First-principles data

## InGaZnO4 (amorphous, low density, 4.75 g/cm³), O atom (bonded to 3 In and 1 Zn; 3.17 Å from the defect) at an O vacancy holding one H (charge +1; as H on metal; the missing O was bonded to 3 In; nearest metals In at 2.0 Å, In at 2.2 Å, In at 2.3 Å, Ga at 3.2 Å and Zn at 3.6 Å)
LAK on r²SCAN geometries results
remark: such values missed their lab check; a learned potential made the glass
quadrupole coupling C_Q of ¹⁷O: 2.54 MHz